We ran HSE06 on Hg substituting for Ga (next to 3 Pd, 2 Pt and 6 Ti) in hexagonal Ti2PtPdGa2 in P-6m2, #187 (12.5% Hg) and found that its density of states within about 0.4 eV of the Fermi energy is 0.467 states/eV per atom.